Calculated properties

ordered PtS₀.₅Se₁.₅ (P3m1), Sb dopant on a Se site (site 3 of 3), 16.7% Sb doping | PBE+D3(BJ) | cell parameter a 3.753 angstrom | cell parameter along the c axis 9.531 angstrom | mean distance between the dopant and its 3 nearest neighbours 2.618 angstrom | relative change in mean atomic volume 1.403 %
orthorhombic perovskite SrZrO₃ (Pnma), (001) slab, film thickness 8.6 Å | GGA-PBE (remark: doubtful: it includes the strain energy of another functional's geometry) | surface energy 1.19 J/m2
AlGa₅N₆ (P31m) | DFT-LDA | calculated VBM–CBM gap 2.21 eV
WSiC₂ (P3m1), (11-20) slab, film thickness 6.2 Å | GGA-PBEsol | mean nearest-neighbour distance 1.883 angstrom | geometric slab thickness excluding atomic radii 4.909 angstrom | shortest interatomic distance d_min 1.800 angstrom
W₂Re, thin (001)-oriented layer, ≈13-Å-thick layer, film plane {110} in the underlying cubic frame | r2SCAN meta-GGA | work function 4.97 eV
InAlPBi (R3m) | SevenNet-0 (machine-learned potential) | volume per atom 30.1 Å3/atom
ordered Si₀.₅Ge₀.₅ (R-3m), (10-10) slab, H-terminated 5.7 Å slab | GGA-PBE | CBM depth below vacuum 3.35 eV
ordered Ga₀.₂Al₀.₈P (R3m), (11-20) slab, film thickness 3.9 Å | GGA-PBEsol | E_vac − E_VBM 5.94 eV